formula, case, method, remark, Bader effective charge of the reacting Si atom at the reaction's saddle point [e], Bader effective charge of the reacting C atom at the reaction's saddle point [e], Bader effective charge of the reacting F atom at the reaction's saddle point [e], Bader effective charge of the reacting H atom at the reaction's saddle point [e]
"hydroxylated α-cristobalite SiO2(101) (4.9 OH/nm², single silanols)", "etch step (*O)3Si(CF3) + HF(g) → (*O)3SiF + CHF3(g) (HF replacing CF3), 1.63 nm² cell", r²SCAN+rVV10, charges from the smooth valence density, 3.18, 1.32, -0.81, 0.69